beryllium lead antimonide (BePbSb₂) (I4̄2d), +2% biaxial strain in the (100) plane by PET-OMAD-S (machine-learned potential) => lowest optical phonon at the zone centre (negative if imaginary) 45.57 cm⁻¹
ZrNiZnAl intermetallic (P3̄m1) by DFT (LDA) => density of states within about 0.2 eV of the Fermi level 0.463 states/eV per atom
Cs₂POF₅ (I4mm) by GW (G₀W₀@r²SCAN) => calculated band gap 7.99 eV
CdIn₂Se₄ (cadmium indium selenide) (I422) by PET-OMat-S (machine-learned potential) => formation energy -0.35 eV/atom
TaNb3P3N (Cm) by MS0 (remark: doubtful: it includes the strain energy of another functional's geometry) => formation energy -0.84 eV/atom
hafnium germanide (HfGe) (Cmcm) by DFT (r2SCAN) (remark: doubtful) => mean Fermi velocity 4.338 10⁵ m/s
HgTlGaSnBr₄ (Cm) by DFT (r2SCAN) => density 5.832 g/cm³, mean distance to the nearest neighbour 3.002 Å, lattice constant a 13.68 Å, lattice constant b 4.389 Å, lattice constant c 9.420 Å, β of the conventional cell 113.2 °
RhCu2Al (F-43m) by DFT-PBEsol => resistivity times mean free path, ρλ (mean over directions) 8.162 10⁻¹⁶ Ω m²
RbKTl2Br2Cl2 (P2/m) by DFT (r2SCAN) => formation energy -1.62 eV/atom
lithium silver gallium sulfide (LiAgGa₂S₄) (I4̄2m), +2.4% biaxial strain in the (001) plane by DFT (r2SCAN) => lowest optical phonon at the zone centre (negative if imaginary) 61.47 cm⁻¹
Ta₃Pd₂ intermetallic (I4/mmm) by DFT (LDA) => volume 16.0 Å³/atom
SrCu₂SiS₃Se (P1), +1.6% biaxial strain in the (001) plane by r²SCAN+D4 => calculated smallest direct gap 1.791 eV
MgZrAu₂ intermetallic (P6₃/mmc) by DFT-PBEsol => bulk modulus 128 GPa
V₂CSn (R3̄m) by DFT (r2SCAN) => volume 13.7 Å³/atom
CrIr₅ intermetallic (Cmmm) by DFT (r2SCAN) => lowest optical phonon at the zone centre (negative if imaginary) 113.5 cm⁻¹
Ba₂SrMg intermetallic (F4̄3m) by rev-vdW-DF2 => formation energy 0.03 eV/atom